First-principles data

amorphous ZrF4, reaction Zr* + F* + Al(CH3)3(g) → Zr(CH3)* + AlF(CH3)2(g) at a top Zr atom (originally bonded to 6 F), 1.39 nm² cell; r²SCAN+rVV10 (remark: not checked against measurements; one site of one small amorphous model); reaction energy of the ligand's uptake: 0.39 eV
F-covered monoclinic HfO2(-111), 18.3 F atoms/nm², reaction HfBr* + F* + HBr(g) → HfBr2* + HF(g) at a top Hf atom (originally bonded to already come out onto the surface, 6.3 Å from its site, and has 6 F), surface: rebuilt, cell area: 1.31 nm²; rev-vdW-DF2//r²SCAN+rVV10 (remark: not checked against measurements; the surface has many rebuilt forms, and lower ones may exist; the surface is metastable, as it has a lower form); reaction energy of the ligand's uptake: 0.29 eV
(01-12) GaF3 at the fivefold site, reaction Ga(hfac)* + F* + Hhfac(g) → Ga(hfac)2* + HF(g) at a top Ga atom (originally bonded to 5 F), surface unit cell of 2.01 nm²; rev-vdW-DF2//r²SCAN+rVV10 (remark: not checked against measurements; a state may be metastable); reaction energy of the ligand's uptake: 0.87 eV
bare (10-10) face of hexagonal wurtzite ZnO, reaction Zn(SCH3)* + CH3SH(g) → Zn(SCH3)2* + H* (on O) at a top Zn atom (originally bonded to 3 O), surface unit cell of 1.34 nm²; RPBE//r²SCAN+rVV10 (remark: not checked against measurements; a state may be metastable); reaction energy of the ligand's uptake: -1.22 eV
CdF2(111) facet, reaction Cd* + F* + HCl(g) → CdCl* + HF(g) at a top Cd atom (originally bonded to 7 F), surface unit cell of 1.50 nm²; HSE06-D3(BJ)//r²SCAN+rVV10 (remark: not checked against measurements); reaction energy of the ligand's uptake: -0.91 eV
CoCl2(10-14) facet, reaction Co(acac)* + Cl* + Hacac(g) → Co(acac)2* + HCl(g) at a top Co atom (originally bonded to 5 Cl), surface unit cell of 1.49 nm²; rev-vdW-DF2//r²SCAN+rVV10 (remark: not checked against measurements; its electronic state is in doubt); reaction energy of the ligand's uptake: 0.20 eV
F-terminated β-Ga2O3(010) (11.6 F/nm²), reaction Ga(HCOO)* + F* + HCOOH(g) → Ga(HCOO)2* + HF(g) at a top Ga atom (originally bonded to 3 F and 2 O), surface unit cell of 1.37 nm²; r²SCAN+rVV10 (remark: not checked against measurements; the surface is metastable, as it has a lower form); reaction energy of the ligand's uptake: -0.50 eV
AlOF in the amorphous phase, reaction Al* + TMEDA(g) → Al(TMEDA)* (TMEDA = tetramethylethylenediamine) at a top Al atom (originally bonded to 4 F and 2 O), surface: rebuilt, cell area: 1.39 nm²; HSE06-D3(BJ)//r²SCAN+rVV10 (remark: not checked against measurements; a state may be metastable; one site of one small amorphous model); reaction energy of the ligand's uptake: -1.48 eV
SnF4(001) facet, reaction Sn(hfac)* + F* + Hhfac(g) → Sn(hfac)2* + HF(g) at a top Sn atom (originally bonded to 6 F), surface unit cell of 1.65 nm²; ωB97M-V//r²SCAN+rVV10 (remark: not checked against measurements); reaction energy of the ligand's uptake: 0.32 eV
MgCl2(10-14) facet, reaction Mg(NH3)* + NH3(g) → Mg(NH3)2* at a top Mg atom (originally bonded to 5 Cl), surface unit cell of 1.56 nm²; ωB97M-V//r²SCAN+rVV10 (remark: not checked against measurements; a state may be metastable); reaction energy of the ligand's uptake: -0.71 eV
(100) facet of δ-ZnCl2, reaction Zn* + N2H4(g) → Zn(N2H4)* at a top Zn atom (originally bonded to 4 Cl), surface unit cell of 1.82 nm²; rev-vdW-DF2//r²SCAN+rVV10 (remark: not checked against measurements); reaction energy of the ligand's uptake: -0.81 eV
amorphous HfO2 film surface carrying 6.7 fluorine atoms per nm², reaction Hf(HCOO)* + F* + HCOOH(g) → Hf(HCOO)2* + HF(g) at a top Hf atom (originally bonded to 5 F and 1 O), surface unit cell of 1.19 nm²; rev-vdW-DF2//r²SCAN+rVV10 (remark: not checked against measurements; one patch of a glass that a learned potential made; the surface is metastable, as it has a lower form); reaction energy of the ligand's uptake: -0.48 eV